| formula | system | theory | remark | ground-state intrinsic atomic orbital charge q_IAO of Hf [e] |
|---|---|---|---|---|
| amorphous HfO2 on amorphous SiO2 | Hf atom (bonded to 5 O at 1.95 to 2.20 Å and 1 H at 2.02 Å; bonded to the added H; 0.8 Å into the amorphous HfO2 from the interface) at an O vacancy with added H (charge +1; 1.2 Å into the amorphous HfO2 from the interface) in a stack | hybrid DFT (HSE06) | one small model of the interface | 1.56 |